Task: estimate the r2SCAN+rVV10 result for PdPtBr4 (No. 148).
Answer: average volume per atom 30 A^3/atom

Q: What does r²SCAN give for KTaSe3 (No. 4)?
A: The average volume per atom is 28 A^3/atom.

Q: What does r2SCAN+U give for CoU6O14 (No. 146)?
A: The average volume per atom is 13 A^3/atom.

Q: What does r²SCAN give for BaCaTc2O6 (No. 26)?
A: The average volume per atom is 12 A^3/atom.

Q: What does r²SCAN give for CaO2 (No. 64) (no spin)?
A: The average volume per atom is 13 A^3/atom.

Task: estimate the r²SCAN result for Hf3Nb2GaSn3 (No. 193).
Answer: average volume per atom 20 A^3/atom

Task: estimate the r2SCAN+D4 result for P14S6 (No. 8).
Answer: average volume per atom 25 A^3/atom

Q: What does HSE06 give for alpha-BaZr(PO4)2 (No. 12)?
A: The average volume per atom is 15 A^3/atom.